Simulation summary

Crystal & Space group & Functional & Volume [Å³/atom] \\
\hline
trigonal C6Ta3TiV2 & P3m1 & DFT-r2SCAN & 10 \\